Li₄Al₈Nb₃VN₁₆ (P2₁) / a switching path (energies and Berry phases in r2SCAN) / ideal switching field 19.0 MV/cm